Simulation summary

cubic Ba<sub>2</sub>LaFeO<sub>6</sub> (Fm-3m); r²SCAN+U; magnetic moment per atom 0.00 μB per atom
C12H16CoN2O8 (Imm2); r²SCAN+rVV10; zz component of the Co electric-field-gradient tensor in its principal axis system -22.8 ×10²¹ V/m²; Co quadrupolar asymmetry parameter η<sub>Q</sub> 0.11; magnitude of e²qQ/h at the Co site 231 MHz; highest zero-field quadrupole resonance frequency of the Co nuclei 49.5 MHz
rhombohedral Y<sub>3</sub>FeCo<sub>6</sub>Ni<sub>2</sub> (R-3m); r2SCAN; avg. Bader charge (Y) 1.54 e; avg. Bader charge (Fe) -0.41 e; avg. Bader charge (Co) -0.54 e; avg. Bader charge (Ni) -0.49 e
rhombohedral ordered ScMg<sub>0.5</sub>Zn<sub>0.5</sub>Pd<sub>2</sub> (R-3m); r2SCAN (remark: metallic, and in good metals electrons carry most of the heat); bulk modulus divided by modulus of rigidity 4.60; longitudinal elastic wave velocity (v<sub>l</sub>) 4.51 km/s; v<sub>t</sub> 1.85 km/s; v<sub>m</sub> 2.10 km/s; θ<sub>D</sub> 246 K; κ<sub>L</sub>,min 0.71 W/(m·K)